First-principles data

Crystal	Symmetry	Functional	Phonon contribution to the Helmholtz free energy (T = 50 K) [meV atom⁻¹]	Phonon contribution to the Helmholtz free energy (T = 100 K) [meV atom⁻¹]	Phonon contribution to the Helmholtz free energy (T = 200 K) [meV atom⁻¹]	Phonon contribution to the Helmholtz free energy (T = 298 K) [meV atom⁻¹]	Phonon contribution to the Helmholtz free energy (T = 600 K) [meV atom⁻¹]	Phonon contribution to the Helmholtz free energy (T = 1000 K) [meV atom⁻¹]
RhAs	Pnma	DFT-r2SCAN	30	26	7	-23	-157	-395
1T-zirconium ditelluride	P-3m1	r2SCAN+rVV10	20	14	-13	-51	-213	-487
Er3Ag3Ga8	Immm	DFT-r2SCAN	23	17	-7	-43	-198	-463
Pt2AuS4	P2/m	DFT-r2SCAN	40	36	19	-8	-132	-354
Ca4Te2SeS	P2/m	r2SCAN+rVV10	27	23	3	-29	-170	-417
ferroelectric LiNbO3	R3c	DFT-r2SCAN	70	69	62	47	-32	-192
AgSc(SeO4)2	C2/m	DFT-r2SCAN	69	66	53	33	-65	-249
EuPt2	Fd-3m	DFT-r2SCAN	18	11	-17	-58	-226	-509